Calculated properties

According to r²SCAN+rVV10//rev-vdW-DF2, MoCp2Cl2 adsorbed on Mo(110) precovered with 11.4 Si per nm² (lateral cell area: 1.75 nm²) (remark: the same calculation in rev-vdW-DF2 missed its lab check on clean surfaces; the surface itself rearranges; an adsorbed state may be short-lived; it may split as it lands; the clean surface was searched harder than the layer; it binds differently on the clean surface) has a change in adsorption energy relative to the clean surface (positive = weaker binding) of 2.13 eV.
At the optB88-vdW//rev-vdW-DF2 level, N2O on EtCp-precovered Rh(111) (1.9 EtCp/nm²) (lateral cell area: 1.57 nm²) (remark: the same calculation in rev-vdW-DF2 missed its lab check on clean surfaces; the clean surface's cell may differ in width) shows a change in adsorption energy relative to the clean surface (positive = weaker binding) of -0.37 eV.